First-principles data

We ran HSE06 on r2SCAN geometries on a Ga atom (bonded to 5 O; to 4 O without the defect; 3.87 Å from the defect) at interstitial H (charge -1; as a hydroxyl; nearest metals In at 2.5 Å, In at 2.6 Å, In at 2.7 Å, Zn at 2.8 Å and In at 2.8 Å) in a-InGaZnO (In:Ga:Zn = 3:1:1) (remark: such values missed their lab check; a learned potential made the glass; metals trap two of the electrons, and in HSE06 such forms are almost never as stable as charge +1; includes a lasting rearrangement of the glass) and found that its ⁷¹Ga quadrupolar coupling constant C_Q is -14.9 MHz.
We ran HSE06 on r2SCAN geometries on a Ga atom (bonded to 4 O at 1.81 to 1.88 Å) in amorphous In-Ga oxide (In:Ga = 1:1) (defect-free, quenched sample 2) (remark: such values missed their lab check; a learned potential made the glass) and found that its ⁷¹Ga quadrupolar coupling constant C_Q is 15.3 MHz.
We ran HSE06 on r2SCAN geometries on a Ga atom (bonded to 5 O; to 6 O without the defect; 2.28 Å from the defect) at an O vacancy holding one H (charge +1; as H on metal; the missing O was bonded to 3 Ga; nearest metals Ga at 1.8 Å, Ga at 2.2 Å, Ga at 2.3 Å, Ga at 2.8 Å and Ga at 3.4 Å) in In-Ga-O in the amorphous phase (In:Ga at. ratio 1:5) (remark: such values missed their lab check; a learned potential made the glass) and found that its ⁷¹Ga quadrupolar coupling constant C_Q is -21.2 MHz.
We ran LAK on r2SCAN geometries on a Ga atom (bonded to 4 O; 3.36 Å from the defect) at interstitial H (charge -1; as H on metal; nearest metals Zn at 1.6 Å, Zn at 1.8 Å, Zn at 3.3 Å, Ga at 3.4 Å and Ga at 3.7 Å) in amorphous InGaZnO4 of low density (5.24 g/cm³) (remark: such values missed their lab check; a learned potential made the glass; usually not the lowest form at this charge) and found that its ⁷¹Ga quadrupolar coupling constant C_Q is 9.0 MHz.
When a Ga atom (neighbours O at 1.82, 1.83 and 1.88 Å; H at 1.54 Å; nearest metal Ga at 2.95 Å; 1.54 Å from the defect) at an O vacancy holding one H (charge -1; as H on metal; the missing O was bonded to 1 In and 2 Ga; nearest metals Ga at 1.8 Å, Ga at 1.8 Å, In at 2.1 Å, Ga at 3.6 Å and Ga at 3.6 Å) in amorphous In-Ga-Zn oxide (In:Ga:Zn = 2:3:1) is calculated with LAK on r2SCAN geometries (remark: such values missed their lab check; a learned potential made the glass; it may ionize in a larger cell; metals trap two of the electrons, and in HSE06 such forms are almost never as stable as charge +1), the ⁷¹Ga quadrupolar coupling constant C_Q is -15.4 MHz and the asymmetry parameter η of the electric field gradient tensor is 0.77.
When a Ga atom (bonded to 5 O at 1.93 to 2.00 Å) in amorphous In-Ga-Zn oxide (In:Ga:Zn = 4:1:1) (defect-free, quenched sample 1) is calculated with r²SCAN (remark: such values missed their lab check; a learned potential made the glass), the ⁷¹Ga quadrupolar coupling constant C_Q is 26.2 MHz and the asymmetry parameter η of the electric field gradient tensor is 0.39.
When a Ga atom (bonded to 5 O; 3.98 Å from the defect) at an O vacancy holding one H (charge +1; as H on metal; the missing O was bonded to 3 Ga; nearest metals Ga at 2.0 Å, Ga at 2.4 Å, Ga at 2.5 Å, Ga at 3.1 Å and Zn at 3.5 Å) in amorphous Ga-Zn oxide (Ga:Zn = 5:1) is calculated with LAK on r2SCAN geometries (remark: such values missed their lab check; a learned potential made the glass; the sign means little, as η is near 1), the ⁷¹Ga quadrupolar coupling constant C_Q is 11.7 MHz.
We ran HSE06 on r2SCAN geometries on a Ga atom (bonded to 5 O; to 4 O without the defect; 3.93 Å from the defect) at an O vacancy holding one H (charge -1; as H on metal; the missing O was bonded to 3 Ga; nearest metals Ga at 1.6 Å, Ga at 1.6 Å, Ga at 2.1 Å, Ga at 3.3 Å and Ga at 3.4 Å) in a-Ga2O3 (remark: such values missed their lab check; a learned potential made the glass; metals trap two of the electrons, and in HSE06 such forms are almost never as stable as charge +1) and found that its ⁷¹Ga quadrupolar coupling constant C_Q is -14.1 MHz.